First-principles data

monoclinic HfO2 [P2_1/c, #14], interstitial rhodium, charge +2, spin 1/2, about Ci symmetry, nucleus: Hf with 7 O at 2.02 to 2.29 Å, 4.72 Å from the atom with the most spin, mean of 2 alike | HSE06 (remark: hardly checked against measurements for such a metal; the isotropic part lacks core polarization) | principal ¹⁷⁷Hf hyperfine value (smallest in size) 5.54 MHz | principal ¹⁷⁷Hf hyperfine value (middle in size) 5.69 MHz | principal ¹⁷⁷Hf hyperfine value (largest in size) 9.30 MHz